When the (110) surface of CmO2 (Fm-3m) (9.5 Å thick film) is calculated with HSE06 (remark: doubtful), the theoretical band gap is 0.00 eV.
We ran PET-MAD-S 1.6 (machine-learned potential) on the (110) surface of ZrW4Mo5 (P4/mmm) (4.5 Å film) and found that its surface energy is 2.90 J/m².
We ran LDA on the (10-10) surface of Co5 Pd1 (P-3m1) (8.8 Å thick film) and found that its work function is 4.75 eV.
We ran r2SCAN+D3(BJ)-ATM on the (001) surface of Au2 Cu1 Sn4 (C2/m) (17.6 Å thick film) and found that its work function is 4.42 eV.
We ran r2SCAN+D3(BJ)-ATM on the (100) surface of Ag1 Ti1 Zr1 (P4/nmm) (10.4 Å thick film) and found that its theoretical band gap is 0.00 eV.
We ran r²SCAN on the (100) surface of Ni8 Ti1 (I4/mmm) (7.4 Å thick film) and found that its work function is 4.55 eV.
We ran LDA on a neutral selenium-on-tin antisite (site 2 of 2) in ordered Pb2SnSe2.5Te0.5 (P3m1) (36-atom supercell, elemental reference states) (remark: doubtful: it includes the strain energy of another functional's geometry) and found that its formation energy is 1.60 eV.
When the (010) surface of Ag1 Cl7 Rb2 (C2/m) (6.9 Å thick film) is calculated with GGA-PBEsol, the electron affinity is 5.94 eV.
We ran r²SCAN on Cr10 Re1 W1 (P-1) and found that its mean distance from Re to its 14 nearest neighbours is 2.685 Å.
When Se substituting for Te (site 5 of 5) in Hf3STe5 (P3m1) (1 in 20) is calculated with rVV10, the substitution energy is -0.69 eV.
When substitutional oxygen on the carbon site in Au1 C1 Mn1 Y2 (P4/mmm) (site fraction 1/6) is calculated with r²SCAN, the lattice constant a is 4.943 Å, the lattice constant c is 3.894 Å, the mean distance from the doped site to its 2 nearest neighbours is 1.990 Å and the change in volume per atom is -0.567 %.
We ran r²SCAN on the (10-10) surface of Al3 Ru1 Sn2 Y3 (P-62m) (12.4 Å thick film) and found that its surface energy is 1.15 J/m².
When the (010) surface of Ca6 S5 (C2/m) (17.9 Å thick film) is calculated with GGA-PBEsol, the ionization potential is 2.93 eV.
When substitutional aluminum on the mercury site (next to 1 Cl and 1 P) in Cl2 Hg2 P1 (C2/m) (site fraction 1/12) is calculated with r²SCAN, the substitution energy is -1.78 eV.
We ran r2SCAN+SOC on substitutional tungsten on the palladium site in FeSi-type PdAl (site fraction 1/16) and found that its substitution energy is 3.53 eV.
We ran r²SCAN on the neutral iridium vacancy in Ir1 Pt1 Zr4 (P4/mcc) (24-atom supercell, elemental reference states) and found that its formation energy is 3.58 eV.